monoclinic MnBi$_2$O$_3$F$_3$ (Pc, No. 7) by r2SCAN+rVV10 -> largest local moment 3.16 Bohr magnetons, energy advantage of parallel spin alignment over the best alternative arrangement -3.5 meV per magnetic atom
GdMgPt2 (P63/mmc) by PBE -> largest local moment 6.96 Bohr magnetons, magnetization 0.00 T, abs(P(E$_F$)) 0.0 %, energy advantage of parallel spin alignment over the best alternative arrangement -3 meV per magnetic atom
monoclinic Mg$_4$Mn$_5$As$_6$O$_{24}$ (P2$_1$/c, No. 14) by r2SCAN -> largest local moment 4.23 Bohr magnetons, magnetization 0.00 T, energy advantage of parallel spin alignment over the best alternative arrangement -14 meV per magnetic atom
orthorhombic Al$_2$PdGd$_6$ (Immm, No. 71) by r2SCAN -> largest local moment 7.40 Bohr magnetons, magnetization 0.00 T, abs(P(E$_F$)) 0.0 %, energy advantage of parallel spin alignment over the best alternative arrangement -21 meV per magnetic atom
orthorhombic IrCsO$_4$ (Ima2, No. 46) by r2SCAN+rVV10 -> largest local moment 0.55 Bohr magnetons, magnetization 0.00 T, energy advantage of parallel spin alignment over the best alternative arrangement -4 meV per magnetic atom
GdPt2In (P63/mmc) by r2SCAN (remark: the magnetic order is undecided) -> largest local moment 7.07 Bohr magnetons, magnetization 1.03 T, abs(P(E$_F$)) 12 %, energy advantage of parallel spin alignment over the best alternative arrangement 2 meV per magnetic atom
orthorhombic CoRbO$_2$ (Ama2, No. 40) by r2SCAN+U -> largest local moment 2.68 Bohr magnetons, magnetization 0.00 T, energy advantage of parallel spin alignment over the best alternative arrangement -302 meV per magnetic atom
hexagonal AlCu$_3$Pa$_2$ (P6$_3$/mmc, No. 194) by r2SCAN -> largest local moment 0.67 Bohr magnetons, magnetization 0.23 T, abs(P(E$_F$)) 23 %, energy advantage of parallel spin alignment over the best alternative arrangement 13 meV per magnetic atom
cubic V$_2$SiO$_4$ (Fd-3m, No. 227) by PBE+U -> largest local moment 2.16 Bohr magnetons, magnetization 0.00 T, energy advantage of parallel spin alignment over the best alternative arrangement -299 meV per magnetic atom
NiMnI2 (R3m) by r2SCAN+rVV10 -> largest local moment 4.08 Bohr magnetons, magnetization 0.00 T, energy advantage of parallel spin alignment over the best alternative arrangement -3 meV per magnetic atom
orthorhombic RuLi$_3$ (Cmcm, No. 63) by r2SCAN (remark: the magnetic order is undecided) -> largest local moment 1.38 Bohr magnetons, magnetization 0.24 T, abs(P(E$_F$)) 58 %, energy advantage of parallel spin alignment over the best alternative arrangement 0.9 meV per magnetic atom
Y2MnFeO6 (P21/m) by r2SCAN+U -> largest local moment 3.91 Bohr magnetons, magnetization 0.00 T, energy advantage of parallel spin alignment over the best alternative arrangement -95 meV per magnetic atom
tetragonal NbU$_4$N$_5$ (I4/m, No. 87) by r2SCAN -> largest local moment 1.31 Bohr magnetons, magnetization 0.54 T, abs(P(E$_F$)) 51 %, energy advantage of parallel spin alignment over the best alternative arrangement 24 meV per magnetic atom
rhombohedral MnSiF$_6$ (R-3, No. 148) by r2SCAN -> largest local moment 4.28 Bohr magnetons, magnetization 0.00 T, energy advantage of parallel spin alignment over the best alternative arrangement -1 meV per magnetic atom
orthorhombic CrCs$_2$I$_2$Cl$_2$ (Cmce, No. 64) by PBE -> largest local moment 3.37 Bohr magnetons, magnetization 0.16 T, energy advantage of parallel spin alignment over the best alternative arrangement 0.0 meV per magnetic atom
monoclinic Fe$_7$Na$_4$O$_{12}$ (C2, No. 5) by r2SCAN+U -> largest local moment 3.98 Bohr magnetons, magnetization 1.22 T, energy advantage of parallel spin alignment over the best alternative arrangement -22 meV per magnetic atom
FeOCl (Pca21) by r2SCAN+U -> largest local moment 3.74 Bohr magnetons, magnetization 0.00 T, energy advantage of parallel spin alignment over the best alternative arrangement -192 meV per magnetic atom
orthorhombic CuY$_2$O$_4$ (Cmce, No. 64) by r2SCAN -> largest local moment 0.50 Bohr magnetons, magnetization 0.00 T
rhombohedral AlCu$_4$Ti$_2$ (R-3m, No. 166) by r2SCAN -> largest local moment 0.51 Bohr magnetons, magnetization 0.00 T, abs(P(E$_F$)) 0.0 %, energy advantage of parallel spin alignment over the best alternative arrangement -11 meV per magnetic atom
triclinic VMnO$_3$ (P1, No. 1) by HSE06 -> largest local moment 4.14 Bohr magnetons, magnetization 1.36 T
rhombohedral AlOs$_3$Y$_2$ (R-3m, No. 166) by r2SCAN -> largest local moment 0.51 Bohr magnetons, magnetization 0.14 T, abs(P(E$_F$)) 37 %, energy advantage of parallel spin alignment over the best alternative arrangement 3 meV per magnetic atom
monoclinic CoFeO$_5$P (C2/c, No. 15) by r2SCAN+rVV10 -> largest local moment 3.81 Bohr magnetons, magnetization 0.00 T, energy advantage of parallel spin alignment over the best alternative arrangement -102 meV per magnetic atom
trigonal MoCl$_4$ (P-31m, No. 162) by r2SCAN+U+rVV10 -> largest local moment 1.37 Bohr magnetons, magnetization 0.00 T, energy advantage of parallel spin alignment over the best alternative arrangement -2 meV per magnetic atom
hexagonal VMgN$_2$ (P6$_3$/mmc, No. 194) by r2SCAN (remark: the magnetic order is undecided) -> largest local moment 0.77 Bohr magnetons, magnetization 0.00 T, abs(P(E$_F$)) 0.0 %, energy advantage of parallel spin alignment over the best alternative arrangement 0.0 meV per magnetic atom